(110)-oriented OsMn4V5 surface in P4/mmm, no. 123 by r2SCAN => surface energy 2.41 J/m2
Ca2BiMnO6 in P-1, (100) surface by r2SCAN => surface energy 0.79 J/m2
RhSbAs in P21/c, (11-1) surface by r2SCAN => surface energy 1.28 J/m2
(11-20)-oriented Co15Fe2La2 surface in R-3m, no. 166 by r2SCAN => surface energy 1.96 J/m2
(010)-oriented LiNa4F5 surface in Immm, no. 71 by r2SCAN => surface energy 0.34 J/m2
FeSiB in Cmcm, (130) surface by r2SCAN => surface energy 0.78 J/m2
(20-21)-oriented Pt2SrB surface in P6222, no. 180 by r2SCAN => surface energy 1.12 J/m2
(111)-oriented V5B6 surface in Cmmm, no. 65 by r2SCAN => surface energy 3.31 J/m2
(10-11)-oriented Al3FeNb2 surface in P63/mmc, no. 194 by r2SCAN => surface energy 2.27 J/m2
(102)-oriented ZnAg2SiTe4 surface in I-4, no. 82 by r2SCAN+rVV10 => surface energy 0.46 J/m2
(010)-oriented GaCdAgTe3 surface in Cm, no. 8 by r2SCAN+rVV10 => surface energy 0.35 J/m2
(100)-oriented SnAl2O4 surface in Ama2, no. 40 by r2SCAN+rVV10 => surface energy 1.10 J/m2
(11-20)-oriented Fe3LaBa2O9 surface in P-3m1, no. 164 by r2SCAN => surface energy 1.18 J/m2
(121)-oriented CrScMgS4 surface in Imma, no. 74 by r2SCAN (remark: may be polar) => surface energy 0.80 J/m2
Ga2GeTe in I-42d, (110) surface by r2SCAN => surface energy 0.59 J/m2
(13-2)-oriented Sb2C4O5F12 surface in C2/c, no. 15 by r2SCAN+D4 => surface energy 0.09 J/m2
(201)-oriented CoSc5 surface in C2/m, no. 12 by r2SCAN => surface energy 1.24 J/m2
(010)-oriented monoclinic aluminum orthoniobate surface by r2SCAN => surface energy 1.05 J/m2
(001)-oriented Al5Mn surface in C2/m, no. 12 by r2SCAN => surface energy 1.04 J/m2
(211)-oriented Cd5TeSe4 surface in I-4, no. 82 by r2SCAN => surface energy 0.47 J/m2
Ti2VO4 in Fdd2, (211) surface by r2SCAN => surface energy 1.55 J/m2
(0001)-oriented Zr2MgH6 surface in P-3m1, no. 164 by r2SCAN => surface energy 0.86 J/m2
BaCaBiF7 in P21/c, (110) surface by r2SCAN+rVV10 => surface energy 0.52 J/m2
(110)-oriented PtCaSi3 surface in I4mm, no. 107 by r2SCAN => surface energy 1.09 J/m2
HAsO3 in P-1, (10-2) surface by r2SCAN+rVV10 (remark: perhaps lowered by a distortion) => surface energy 0.32 J/m2
(201)-oriented Mg2Si2AsP3 surface in C2, no. 5 by r2SCAN => surface energy 0.95 J/m2
(100)-oriented magnesium monoxide surface in Fm-3m, no. 225 by r2SCAN => surface energy 1.09 J/m2 [measured: surface energy = 1.2 J/m² (periclase, single crystal, (100) face, 298 K, cleavage)]
GaSiO3 in P-31m, (11-20) surface by r2SCAN => surface energy 1.27 J/m2
(110)-oriented antiperovskite Na3OI surface by r2SCAN => surface energy 0.52 J/m2
KGeON in Pca21, (010) surface by r2SCAN => surface energy 0.26 J/m2
(210)-oriented RhMoP surface in Pnma, no. 62 by r2SCAN => surface energy 1.92 J/m2
(111)-oriented Co2Re surface in Fd-3m, no. 227 by r2SCAN => surface energy 3.05 J/m2